Simulation summary

Fe₆NiPt [P4/mmm, #123] by PBEsol => net magnetic moment μ 2.1 μB per atom